compound, system, theory, remark, segregation energy from the same sort of site in bulk RuAl (negative if bound) (most stable site) [eV]
Σ9 (221) symmetric tilt grain boundary about the [1-10] axis in CsCl-type RuAl with S in place of Al, areal solute density 1.25 atoms/nm², RPBE, not checked against measurements, -0.82